First-principles data

HSE06 hybrid DFT gives a S-on-O substitution (S(O)) in m-zirconia (charge +3, spin 1/2, on the O site with 3 Zr at a mean 2.09 Å, about C1 symmetry, nucleus: O with 4 Zr at 2.07 to 2.30 Å, 2.61 Å from the atom with the most spin) (remark: this charge is never the stable one) an atomic p spin population ρp (PAW sphere) of 0.012 electrons.
HSE06 hybrid DFT gives Li on Al's site next to a vacancy of N in wurtzite AlN (P63mc) (charge +2, spin 1/2, about Cs symmetry, nucleus: N with 4 Al at 1.89 to 1.90 Å, 2.9 Å from the atom with the most spin, mean of 2 alike) an atomic p spin population ρp (PAW sphere) of 0.036 electrons.
HSE06 hybrid DFT predicts that the La-Ga pair (La(Al)–Ga(Al)) in α-alumina (R-3c) (charge +2, spin 1, about C1 symmetry, nucleus: O with 4 Al at 1.87 to 2.24 Å and 1 O at 2.11 Å, 7.3 Å from the atom with the most spin) has an atomic p spin population ρp (PAW sphere) of 0.479 electrons.
HSE06 hybrid DFT gives Ti on Hf's site in HfO2 (Pca21) (charge -1, spin 1/2, about C1 symmetry, nucleus: O with 1 Ti at 2.03 Å and 2 Hf at 2.10 Å, 2.03 Å from the atom with the most spin) (remark: the electron may be partly the host's own) an atomic p spin population ρp (PAW sphere) of -0.002 electrons.
HSE06 hybrid DFT predicts that the F-Mn pair (F(i)–Mn(Ga)) in GaN (gallium nitride) (charge +1, spin 1, about Cs symmetry, nucleus: N with 1 Mn at 1.91 Å and 3 Ga at 1.94 to 2.06 Å, 1.91 Å from the atom with the most spin) (remark: may be spin-contaminated) has an atomic p spin population ρp (PAW sphere) of -0.166 electrons.
HSE06 hybrid DFT gives the Y-C pair (Y(Zr)–C(O)) in HfZrO4 (HZO) (Pc) (polar orthorhombic phase, Hf and Zr in alternate (001) planes, charge +2, spin 1/2, on the O site with 2 Hf and 2 Zr at a mean 2.19 Å, about C1 symmetry, nucleus: O with 1 Zr at 2.09 Å, 2 Hf at 2.11 to 2.29 Å and 1 Y at 2.35 Å, 2.77 Å from the atom with the most spin) an atomic p spin population ρp (PAW sphere) of 0.022 electrons.
HSE06 hybrid DFT gives Ga on Si's site next to Zr on Si's site in alpha-quartz SiO2 (P3221) (charge 0, spin 1/2, about C1 symmetry, nucleus: O with 1 Ga at 1.93 Å and 1 Zr at 2.05 Å, with the most spin) (remark: HSE06, which gave the structure, may spread the hole too far) an atomic p spin population ρp (PAW sphere) of 0.637 electrons.